First-principles data

[CCSD(T)//ωB97X-D3(BJ)] reaction CuF(g) + e⁻ → Cu⁺(g) + F⁻(g) + e⁻ (remark: not checked against measurements): thermochemical threshold energy at 0 K = 8.65 eV